crystal & space group & system & functional & remark & result & lab value \\
\hline
PtPdSe$_{2}$S$_{2}$ & - & freestanding sheet & DFT-PBE & doubtful & E$_{vac}$ − E$_{VBM}$ 5.68 eV & - \\
Bi2Sb2Te5Se & Cm & - & DFT-r2SCAN & - & average electron effective mass 0.15 m₀ & - \\
theta-Al2O3 & C2/m & (100) surface, 22.9 Å film & MACE-MPA-0 (machine-learned potential) & - & surface energy per unit area 0.63 J/m^2 & Al2O3 (phase not stated): mean surface energy = 0.905 J/m² (polycrystal) \\
AgInSe2 & P4/nmm & (100) surface, 5.9 Å film & DFT-r2SCAN & - & electron work function 4.88 eV & - \\